## rock-salt CaTe
HSE06+SOC results
thermoelectric power of the undoped crystal at 900 K with density-of-states scattering: -39 μV/K

## ZnO (P63mc)
r²SCAN+SOC results
remark: The undoped crystal's own electrons and holes change the coefficient by 10 μV/K or more up to 10¹⁸ per cm³ at 900 K, and the second set's often at heavier doping and lower temperature too. Those values hang on the gap, and on giving electrons and holes the same relaxation time. r2SCAN usually makes a gap too narrow. HSE06 gives these bands a gap of 2.45 eV
thermoelectric power of the undoped crystal at 600 K with density-of-states scattering: -951 μV/K

## Ir2ZnB2 (I4/mmm)
HSE06+SOC results
thermoelectric power of the undoped crystal at 300 K with density-of-states scattering: 19 μV/K
thermoelectric power of the undoped crystal at 600 K with density-of-states scattering: 46 μV/K
thermoelectric power of the undoped crystal at 900 K with density-of-states scattering: 61 μV/K

## SrCa2PN (P4/mmm)
HSE06+SOC results
thermoelectric power of the undoped crystal at 600 K with density-of-states scattering: -350 μV/K
thermoelectric power of the undoped crystal at 900 K with density-of-states scattering: -321 μV/K

## Al2Se5 (C2/m)
HSE06+SOC results
thermoelectric power of the undoped crystal at 900 K with density-of-states scattering: -936 μV/K

## BaAgSF (P4/nmm)
r²SCAN+SOC results
thermoelectric power of the undoped crystal at 900 K with density-of-states scattering: -1014 μV/K

## Mg4TeSe3 (R3m)
r²SCAN+SOC results
thermoelectric power of the undoped crystal at 900 K with density-of-states scattering: -1020 μV/K

## In4As3P (Pmm2)
HSE06+SOC results
thermoelectric power of the undoped crystal at 300 K with density-of-states scattering: -983 μV/K

## PbS (Pnma)
HSE06+SOC results
thermoelectric power of the undoped crystal at 600 K with density-of-states scattering: -208 μV/K

## BaCu2S2 (Pnma)
r²SCAN+SOC results
thermoelectric power of the undoped crystal at 600 K with density-of-states scattering: 128 μV/K

## WSe2 (P-6m2)
HSE06+SOC results
thermoelectric power of the undoped crystal at 600 K with density-of-states scattering: -31 μV/K
thermoelectric power of the undoped crystal at 900 K with density-of-states scattering: 115 μV/K

## BaLaAuS3 (Cmcm)
r²SCAN+SOC results
thermoelectric power of the undoped crystal at 900 K with density-of-states scattering: -630 μV/K

## HfS3 (P21/m)
HSE06+SOC results
thermoelectric power of the undoped crystal at 900 K with density-of-states scattering: -906 μV/K

## Ba3SrBi2O9 (P-3m1)
HSE06+SOC results
thermoelectric power of the undoped crystal at 900 K with density-of-states scattering: -764 μV/K

## Hf2TiS6 (C2/m)
r²SCAN+SOC results
remark: The undoped crystal's own electrons and holes change the coefficient by 10 μV/K or more up to 10¹⁸ per cm³ at 600 K and up to 10¹⁹ at 900 K, and the second set's often at heavier doping and lower temperature too. Those values hang on the gap, and on giving electrons and holes the same relaxation time. r2SCAN usually makes a gap too narrow. HSE06 gives these bands a gap of 1.28 eV
thermoelectric power of the undoped crystal at 300 K with density-of-states scattering: 201 μV/K

## AgCuGa2O4 (P-6m2)
r²SCAN+SOC results
remark: The undoped crystal's own electrons and holes change the coefficient by 10 μV/K or more up to 10¹⁹ per cm³ at 600 K and up to 10²⁰ at 900 K, and the second set's often at heavier doping and lower temperature too. Those values, of which some even have their sign reversed, hang on the gap, and on giving electrons and holes the same relaxation time. r2SCAN usually makes a gap too narrow. HSE06 gives these bands a gap of 1.64 eV
thermoelectric power of the undoped crystal at 300 K with density-of-states scattering: -965 μV/K

## GeSeS (P21/c)
r²SCAN+SOC results
thermoelectric power of the undoped crystal at 900 K with density-of-states scattering: -914 μV/K

## Sr2Bi3 (Pnna)
HSE06+SOC results
thermoelectric power of the undoped crystal at 300 K with density-of-states scattering: -7 μV/K
thermoelectric power of the undoped crystal at 600 K with density-of-states scattering: -7 μV/K

## La2MgZnS5 (Cmc21)
HSE06+SOC results
thermoelectric power of the undoped crystal at 900 K with density-of-states scattering: -901 μV/K

## Sb2S3 (C2/m)
r²SCAN+SOC results
remark: The undoped crystal's own electrons and holes change the coefficient by 10 μV/K or more up to 10¹⁸ per cm³ at 900 K, and the second set's often at heavier doping and lower temperature too. Those values hang on the gap, and on giving electrons and holes the same relaxation time. r2SCAN usually makes a gap too narrow. HSE06 gives these bands a gap of 1.69 eV
thermoelectric power of the undoped crystal at 600 K with density-of-states scattering: -1027 μV/K

## AuAlS2 (P63/mmc)
r²SCAN+SOC results
thermoelectric power of the undoped crystal at 900 K with density-of-states scattering: -1045 μV/K

## YAgMgTe3 (P21/m)
r²SCAN+SOC results
remark: The undoped crystal's own electrons and holes change the coefficient by 10 μV/K or more up to 10¹⁸ per cm³ at 600 K and up to 10¹⁹ at 900 K, and the second set's often at heavier doping and lower temperature too. Those values, of which some even have their sign reversed, hang on the gap, and on giving electrons and holes the same relaxation time. r2SCAN usually makes a gap too narrow. HSE06 gives these bands a gap of 0.89 eV
thermoelectric power of the undoped crystal at 300 K with density-of-states scattering: -177 μV/K

## Cs2PdI6 (Fm-3m)
HSE06+SOC results
thermoelectric power of the undoped crystal at 300 K with density-of-states scattering: -683 μV/K
thermoelectric power of the undoped crystal at 600 K with density-of-states scattering: -373 μV/K
thermoelectric power of the undoped crystal at 900 K with density-of-states scattering: -264 μV/K

## SrNb2O4 (Pbcm)
HSE06+SOC results
thermoelectric power of the undoped crystal at 900 K with density-of-states scattering: 872 μV/K